Simulation summary

[r2SCAN+rVV10] WCl5 adsorbed on Ru(0001), with a full layer of H in fcc hollows, coverage 0.99 per nm², intact: minimum non-bonding separation of adsorbate Cl from surface Ru = 3.54 Å, largest adsorption-induced change in W-Cl bond length = 0.025 Å